First-principles data

## SnSi5 (P3m1), +3% biaxial strain in the (0001) plane
B3PW91 results
calculated VBM–CBM gap: 1.2 eV

## Mg2YAg (F-43m)
rev-vdW-DF2 results
calculated VBM–CBM gap: 0.0 eV

## CuIn2BiSe2 (I-4m2)
HISS results
calculated VBM–CBM gap: 0.0 eV

## Sr2RuGa (R3m), -0.75% biaxial strain in the (0001) plane
HSE06 results
calculated VBM–CBM gap: 0.0 eV

## La2IrAg (P2_1/m)
vdW-DF-C09 results
calculated VBM–CBM gap: 0.0 eV

## Ba3SrMg2S6 (Cm)
HSE06 results
calculated VBM–CBM gap: 3.2 eV

## KLiPdF6 (P312), on the lattice of RbLiPdF6
HSE06 results
calculated VBM–CBM gap: 4.6 eV

## K2AgSb (Cmcm), -2.25% uniaxial strain along [100], other dimensions held
HSE06 results
calculated VBM–CBM gap: 1.7 eV